HSE06 predicts that substitutional P on the Ga site (P_Ga) in GaAs (charge +1, spin 1/2, about C3v symmetry, nucleus: As with 4 Ga at 2.45 to 2.47 Å, 4.0 Å from the atom with the most spin, mean of 3 alike) has a ⁷⁵As NQCC of 13.6 MHz, a quadrupole asymmetry parameter of 0.49, a spin density integrated over the atom's Voronoi cell of 0.008 electrons, a net s-electron spin within the atom's projector augmented-wave sphere of 0.001 electrons and a p contribution to the site's PAW-sphere spin magnetisation of 0.003 electrons.
PBEsol on HSE06 geometries predicts that an As–N defect pair (As_Si–N_O) in α-quartz SiO₂ (charge +1, spin 1/2, about C1 symmetry, nucleus: As with 3 O at 1.68 Å and 1 N at 1.76 Å, part of the defect, 1.76 Å from the atom with the most spin) has a ⁷⁵As NQCC of -47.8 MHz and a spin density integrated over the atom's Voronoi cell of 0.003 electrons.
PBEsol on HSE06 geometries gives As on Si's site next to a vacancy of C in 4H-SiC in P63mc (4H polytype, charge 0, spin 1/2, on the hexagonal site of Si and the quasi-cubic site of C, about Cs symmetry, nucleus: As with 3 C at 1.97 to 2.01 Å, part of the defect, 3.07 Å from the atom with the most spin) a ⁷⁵As NQCC of -152 MHz and a spin density integrated over the atom's Voronoi cell of 0.039 electrons.